First-principles data

We ran rev-vdW-DF2 on an ordered monolayer of the thiol C12H26S (R-SH → RS* + H*, R = dodecyl, H* on a surface anion) on pristine (10-10) face of AlN (molecules packed at 4.32 per nm², 2 to a cell) (remark: this kind of calculation missed its lab check) and found that its monolayer thickness (top atom of the uncoated surface to top atom of the molecules, excluding H) is 13.5 Å.
We ran rev-vdW-DF2 on an ordered monolayer of the alkyne C14H26 (R-C≡CH → RCC* + ½ H2, R = dodecyl) on bare Mo(110) (4.09 molecules per nm², 2 per cell) (remark: this kind of calculation missed its lab check) and found that its monolayer thickness (top atom of the uncoated surface to top atom of the molecules, excluding H) is 13.2 Å.
We ran rev-vdW-DF2 on an ordered monolayer of the sulfonic acid C6H6O3S (R-SO3H → RSO3* + H*, R = phenyl, H* on a surface anion) on bare monoclinic HfO2(-111) (2.29 molecules per nm², 1 per cell) (remark: this kind of calculation missed its lab check) and found that its monolayer thickness (top atom of the uncoated surface to top atom of the molecules, excluding H) is 3.5 Å.
When an ordered monolayer of the carboxylic acid C19H38O2 (R-COOH → RCOO* + H*, R = octadecyl, H* on a surface anion) on pristine (101) face of TiO2 in the anatase structure (molecules packed at 5.17 per nm², 2 to a cell) is calculated with rev-vdW-DF2 (remark: this kind of calculation missed its lab check), the monolayer thickness (top atom of the uncoated surface to top atom of the molecules, excluding H) is 23.2 Å.
When an ordered monolayer of the alcohol C8H18O (R-OH → RO* + H*, R = octyl, H* on a surface anion) on bare (001)-oriented monoclinic WO3 surface (molecules packed at 1.84 per nm², 1 to a cell) is calculated with rev-vdW-DF2 (remark: this kind of calculation missed its lab check; protons moved, so the layer isn't quite the equation's product), the monolayer thickness (top atom of the uncoated surface to top atom of the molecules, excluding H) is 3.6 Å.
When an ordered monolayer of the silanetriol C6H7F9O3Si (O-H* + R-Si(OH)3 → O-Si(OH)2R* + H2O, R = 1H,1H,2H,2H-perfluorohexyl) on α-quartz SiO2(0001) with a surface concentration of geminal silanols of 9.7 × 10¹⁴ cm⁻² (molecules packed at 3.25 per nm², 2 to a cell) is calculated with rev-vdW-DF2 (remark: this kind of calculation missed its lab check; the silanes aren't cross-linked), the monolayer thickness (top atom of the uncoated surface to top atom of the molecules, excluding H) is 10.6 Å.
We ran rev-vdW-DF2 on an ordered monolayer of the phosphonic acid C8H19O3P (R-PO(OH)2 → RPO3H* + ½ H2, R = octyl) on bare Ag(111) surface (molecules packed at 4.63 per nm², 1 to a cell) (remark: this kind of calculation missed its lab check) and found that its monolayer thickness (top atom of the uncoated surface to top atom of the molecules, excluding H) is 11.3 Å.
When an ordered monolayer of the phosphonic acid C10H6F17O3P (R-PO(OH)2 → RPO3H* + ½ H2, R = 1H,1H,2H,2H-perfluorodecyl) on pristine (100) face of TiN (molecules packed at 2.8 per nm², 1 to a cell) is calculated with rev-vdW-DF2 (remark: this kind of calculation missed its lab check), the monolayer thickness (top atom of the uncoated surface to top atom of the molecules, excluding H) is 13.5 Å.